First-principles data

According to PBEsol, a Ge$_{\mathrm{Al}}$ center (site 3 of 5) in GaAl$_{5}$As$_{4}$Sb$_{2}$ (P1, #1) (1 in 10) has a substitutional energy of 1.41 eV.
At the PET-OMat-S (machine-learned potential) level, Mg substituting for Zn in Cd3ZnS2Se2 (P3m1) (1 in 4) shows a substitutional energy of -1.43 eV.
According to r2SCAN, a Pt$_{\mathrm{Ru}}$ center in ruthenium (Fm$\bar{3}$m, #225) (1 in 27) has a substitutional energy of -0.37 eV.
According to PET-OMat-S (machine-learned potential), an As$_{\mathrm{Si}}$ center in ditantalum silicide (I4/mcm, #140) (1 in 8) has a substitutional energy of 1.00 eV.
At the MACE-MPA-0 (machine-learned potential) level, a Br$_{\mathrm{Cl}}$ center (next to 1 Mg and 2 Zn) in a sheet of Mg$_{2}$ZnCl$_{6}$ (1 in 18) shows a substitutional energy of 0.40 eV.
At the r2SCAN+SOC level, an As$_{\mathrm{Ge}}$ center (site 2 of 2) in R8 germanium (1 in 32) (remark: doubtful: it includes the strain energy of another functional's geometry) shows a substitutional energy of 0.26 eV.
According to PET-MAD-S 1.6 (machine-learned potential), a Nb$_{\mathrm{Ti}}$ center in HfGa2-type TiAl$_{2}$ (1 in 8) has a substitutional energy of 0.21 eV.
According to AM05, a Li$_{\mathrm{Zn}}$ center in Cd$_{2}$ZnTe$_{3}$ (P3m1, #156) (1 in 4) has a substitutional energy of -0.42 eV.
According to MACE-MPA-0 (machine-learned potential), a Si$_{\mathrm{Nb}}$ center in NbZrO$_{4}$ (P$\bar{4}$m2, #115) (under -2.4% of biaxial strain in the (001) plane, 1 in 4) has a substitutional energy of -1.70 eV.
At the PET-MAD-S 1.6 (machine-learned potential) level, Si substituting for C (next to 4 Hf and 2 Ti) in Hf3TiC4 (Pm-3m) (1 in 16) shows a substitutional energy of 2.72 eV.
At the PBEsol level, F substituting for O in CaSeO4 (I41/a) (1 in 16) shows a substitutional energy of -0.63 eV.
At the r2SCAN level, Al substituting for In (next to 10 Au and 2 Ni) in Ni5Au7AgIn3 (Amm2) (1 in 6) (remark: doubtful: it includes the strain energy of another functional's geometry) shows a substitutional energy of -0.50 eV.
According to PET-OMAD-S (machine-learned potential), a Cl$_{\mathrm{Se}}$ center in Cd$_{3}$HgSeTe$_{3}$ (R3m, #160) (1 in 4) has a substitutional energy of -0.32 eV.
According to PBEsol, a Mn$_{\mathrm{Co}}$ center in β-cobalt (1 in 27) has a substitutional energy of 0.42 eV.
At the MACE-MPA-0+D3(BJ) (machine-learned potential) level, Cl substituting for S (next to 3 Cd and 1 Zn) in CdZnSSe (P3m1) (1 in 8) shows a substitutional energy of -0.03 eV.
At the revTPSS level, a Pt$_{\mathrm{Ni}}$ center (next to 4 Ga and 8 Ni) in Ni$_{6}$GaSi (P4/mmm, #123) (1 in 24) (remark: doubtful: it includes the strain energy of another functional's geometry) shows a substitutional energy of -0.15 eV.
According to PBEsol, a K$_{\mathrm{Ba}}$ center in barium calcium tungstate (I4/m, #87) (1 in 6) (remark: doubtful) has a substitutional energy of 4.43 eV.
According to PBEsol, a N$_{\mathrm{O}}$ center in lithium niobite (P6$_{3}$/mmc, #194) (1 in 16) has a substitutional energy of 2.96 eV.
At the vdW-DF-C09 level, Sb substituting for Se (next to 3 Hg and 1 Zn) in HgZnSe2 (P3m1) (1 in 16) (remark: doubtful: it includes the strain energy of another functional's geometry) shows a substitutional energy of 1.39 eV.
At the LDA level, a Sb$_{\mathrm{Ge}}$ center in Si$_{7}$Ge (P$\bar{4}$3m, #215) (1 in 4) shows a substitutional energy of 0.84 eV.
According to optB88-vdW, As substituting for Se in Al4SeS3 (P3m1) (1 in 4) (remark: doubtful: it includes the strain energy of another functional's geometry) has a substitutional energy of 2.26 eV.
According to r2SCAN, Se substituting for Te (3-fold site) in In3Te4 (R-3m) (1 in 16) (remark: doubtful: it includes the strain energy of another functional's geometry) has a substitutional energy of -0.35 eV.
At the PBE level, a La$_{\mathrm{Zr}}$ center in HfZr$_{2}$TiO$_{8}$ (P$\bar{4}$2m, #111) (1 in 4) (remark: doubtful: it includes the strain energy of another functional's geometry) shows a substitutional energy of 2.43 eV.
According to MACE-MPA-0 (machine-learned potential), Ta substituting for Zr in HfZrO4 (Pban) (1 in 4) has a substitutional energy of 1.64 eV.
According to rVV10, a Cl$_{\mathrm{Se}}$ center in GeSb$_{2}$SeTe$_{3}$ (R3m, #160) (under -1.5% of biaxial strain in the (0001) plane (on the ordered crystal's own axes), 1 in 4) has a substitutional energy of -0.38 eV.
At the LDA level, a Si$_{\mathrm{P}}$ center in SrCuP (P6$_{3}$/mmc, #194) (1 in 8) (remark: doubtful: it includes the strain energy of another functional's geometry) shows a substitutional energy of 1.51 eV.
At the r2SCAN level, a Sn$_{\mathrm{As}}$ center (site 6 of 6) in In$_{3}$Ga$_{2}$AlAs$_{6}$ (P3m1, #156) (1 in 18) (remark: doubtful: it includes the strain energy of another functional's geometry) shows a substitutional energy of 2.05 eV.
At the PBEsol level, a N$_{\mathrm{O}}$ center (next to 2 Mg and 4 Zn) in MgZnO$_{2}$ (Pmmn, #59) (under -2% of biaxial strain in the (010) plane, 1 in 16) shows a substitutional energy of 4.95 eV.
At the PBE level, an Al$_{\mathrm{Si}}$ center in willemite-II silicon nitride (I$\bar{4}$3d, #220) (1 in 24) (remark: doubtful: it includes the strain energy of another functional's geometry) shows a substitutional energy of 0.85 eV.
At the PBEsol level, a N$_{\mathrm{O}}$ center in RbTlO (P4/nmm, #129) (1 in 8) shows a substitutional energy of 4.83 eV.
According to PBE, a Nb$_{\mathrm{V}}$ center in Ti$_{2}$VCN$_{2}$ (P$\bar{3}$m1, #164) (1 in 4) (remark: doubtful) has a substitutional energy of -0.08 eV.
At the SevenNet-l3i5 (machine-learned potential) level, a Si$_{\mathrm{N}}$ center (next to 1 Ge and 3 Zn) in zinc germanium nitride (R3m, #160) (under -0.8% of biaxial strain in the (0001) plane (on the ordered crystal's own axes), 1 in 14) shows a substitutional energy of 3.53 eV.